Computed values

r2SCAN run on alpha-alumina, oxygen-site carbon, charge-neutral, N↑ − N↓ = 2 finished: displacement of C from the lattice site = 0.09 Å
HSE06 ΔSCF on r2SCAN geometries run on amorphous In-Ga-O with In:Ga = 1:2, Ga atom (neighbours O at 1.84, 1.90 and 1.94 Å; H at 1.53 Å; nearest metal Ga at 3.02 Å; 1.53 Å from the defect) at an O vacancy holding one H (charge -1; as H on metal; the missing O was bonded to 3 Ga; nearest metals Ga at 1.6 Å, In at 2.2 Å, Ga at 2.3 Å, Ga at 2.9 Å and Ga at 3.4 Å) (remark: not checked against measurements; a learned potential made the glass; metals trap two of the electrons, and in HSE06 such forms are almost never as stable as charge +1; without the cell's charged background, about 0.2 eV higher per unit of positive charge) finished: core-level Ga 2p binding-energy shift (relative to its element's mean in the defect-free film) = -0.37 eV
r2SCAN+rVV10 run on Mn on 1L 1T-SnS2 (one adsorbed atom) finished: distance to the nearest S atom (at its lowest site) = 2.34 Å, height above the clean surface's outermost atom (at its lowest site) = 0.36 Å, Bader charge (at its lowest site) = 1.08 e, magnitude of its Hirshfeld spin moment (at its lowest site) = 4.25 μB
PBEsol ΔSCF on r2SCAN+rVV10 geometries run on pristine rhodium (111) substrate, C atom (bonded to 3 H, and to 3 Rh of the surface) of intact adsorbed CH3, surface coverage 1.01 nm⁻² finished: core-level C 1s binding energy (from the Fermi level, calibrated to one measured line) = 284.14 eV
ωB97X-D3(BJ) run on intermediate of the gas-phase ligand exchange Pt(CH3)2(cod) + AlH(CH3)2 → PtH(CH3)(cod) + Al(CH3)3, singlet, with both the old and the new bonds; cod: 1,5-cyclooctadiene finished: Pt-C distance (bond that the reaction breaks) = 2.37 Å, Pt-C Mayer bond order (bond that the reaction breaks) = 0.49, Al-H distance (bond that the reaction breaks) = 1.82 Å, Al-H Mayer bond order (bond that the reaction breaks) = 0.45, Pt-H distance (bond that the reaction forms) = 1.73 Å, Pt-H Mayer bond order (bond that the reaction forms) = 0.44
ωB97X-D3(BJ) run on the transition state of the gas-phase abstraction WOF4 + GeH3 → WOF3 + GeH3F, doublet path finished: W-F distance (breaking bond) = 1.89 Å, W-F Mayer bond order (breaking bond) = 0.85, Ge-F distance (forming bond) = 2.63 Å, Ge-F Mayer bond order (forming bond) = 0.10
HSE06 run on tetragonal perovskite lead titanate, lead-site aluminum (remark: the host's gap is unsure; not checked against measurements) finished: transition level below conduction band (+1/0) = 0.31 eV
PBEsol run on β-phase Si3N4 (0001) surface with areal densities of 6.0 NH2/nm² and 6.0 NH/nm², band of the wag of NH2 bonded to Hf and Si (mixed with the Si-N stretch of NH2 bonded to Hf and Si; the 4th highest in wavenumber of 4 such; one mode per cell) at the reacting site after the step N-H* + HfI4 → N-HfI3* + HI, cell area 1.5 nm² (remark: not checked against measurements; the product may have lower forms; less sure, as it couples to atoms that were held) finished: infrared intensity (per cell, field normal to the surface) = 9.7 km/mol
r2SCAN run on amorphous In-Ga-O with In:Ga = 1:5, interstitial H (charge -1) (remark: not checked against measurements; a learned potential made the glass; without the cell's charged background, about 0.2 eV higher per unit of positive charge; with the core hole its sign may differ; some sites include a lasting rearrangement of the glass; most sites probably have a lower form) finished: initial-state O 1s binding-energy shift (averaged over the O within 4 Å of the defect, relative to the same atoms without it, mean over 32 sites) = -0.11 eV, initial-state O 1s binding-energy shift (averaged over the O within 4 Å of the defect, relative to the same atoms without it, lowest of 32 sites) = -0.26 eV, initial-state O 1s binding-energy shift (averaged over the O within 4 Å of the defect, relative to the same atoms without it, highest of 32 sites) = 0.12 eV
ωB97M-V/SMD//B3LYP-D4 run on the aqueous cleavage of the As-O bond of As(OH)2-OAs(OH)2 (a cluster model of the native oxide of a III-V compound of As) by OH⁻, 3 further explicit waters, etchant at 1 mol/L, associative path (remark: this method missed its lab check; the change with temperature is unreliable) finished: Gibbs energy barrier at 80 °C (largest rise from the reactants or any minimum reached first) = 48.5 kJ/mol, log10 of the Eyring rate per bond in s⁻¹ (80 °C, 1 mol/L of etchant) = 5.7
ωB97X-D3(BJ) run on gas-phase reaction Pt(C5H4CH3)(CH3)3 + PH3 → Pt(CH3)3(PH2) + C5H5CH3, MeCpH: 1-methylcyclopentadiene finished: activation entropy at 298 K and 1 bar (from separated reactants, singlet path) = -158.9 J/(mol K), zero-point contribution to the activation enthalpy (from separated reactants, singlet path) = -1.0 kJ/mol
ωB97M-V//ωB97X-D3(BJ) run on gas-phase dissociative ionization e⁻ + Hf(NMe2)2(OMe) → Hf(NMe2)(OMe) + NMe2⁺ (rearranged) + 2 e⁻ (remark: not checked against measurements) finished: thermochemical threshold energy at 0 K = 9.38 eV
TASK run on Ga-vacancy defect near the interface of a pseudomorphically strained Al0.25Ga0.75N epilayer on GaN(0001), 4.2 Å into the Al0.25Ga0.75N from interface 1, the Ga face, (0001), of GaN against Al0.25Ga0.75N (remark: one site in one model; the defect moves or rebonds away from this site; the same calculation in HSE06 missed its lab check) finished: transition level above valence band of GaN (+3/0) = 0.08 eV
r2SCAN+rVV10 run on suspended 6-cation-layer-thick TiO2 membrane cut parallel to the (101) plane of anatase (I41/amd), 2×1 cell, bare, 2 Y on Ti sites and 1 O vacancy per 39 Å² cell, dopants in the outermost cation layer (remark: not checked against measurements; the k-mesh can miss a band edge) finished: ionisation energy (face near the dopants) = 6.43 eV, ionisation energy (far face) = 7.69 eV, electron affinity (face near the dopants) = 3.79 eV, electron affinity (far face) = 5.05 eV, calculated band gap (counting any surface states) = 2.6 eV
optB86b-vdW on r2SCAN geometries run on AuAl2 (Fm-3m), Na on Al's site (remark: not checked against measurements) finished: solution energy (against bulk Na and bulk Al) = 1.14 eV
r2SCAN run on non-crystalline In–Ga–Zn oxide with [In]:[Ga]:[Zn] = 4:1:1, O atom (bonded to 3 In; 3.92 Å from the defect) at interstitial H (charge +1; as a hydroxyl; nearest metals Ga at 2.6 Å, In at 2.6 Å, In at 2.8 Å, In at 3.0 Å and In at 3.3 Å) (remark: not checked against measurements; a learned potential made the glass; the structure isn't a minimum in HSE06; includes a lasting rearrangement of the glass; without the cell's charged background, about 0.2 eV higher per unit of positive charge; with the core hole its sign may differ) finished: initial-state O 1s binding-energy shift (relative to its element's mean in the defect-free film) = 0.34 eV, initial-state O 1s binding-energy shift (relative to the same atom without the defect) = 0.37 eV